First-principles data

hexagonal PuGaSn (P6/mmm) was studied in PBEsol+SOC, where its net magnetization equals 1.7 μB/atom.